Calculated properties

Compound; Case; Theory; Remark; Quadrupole coupling C_Q of ¹⁷O [MHz]
amorphous phase of InGaZnO4 (3 K/ps quench); "O atom (bonded to 1 In, 1 Ga and 2 Zn; 2.56 Å from the defect) at an O vacancy (charge +2; the missing O was bonded to 2 Ga and 2 Zn; nearest metals Ga at 2.1 Å, Zn at 2.2 Å, Zn at 2.3 Å, Ga at 2.3 Å and In at 3.4 Å)"; HSE06 on r2SCAN geometries; "such values missed their lab check; a learned potential made the glass"; -4.05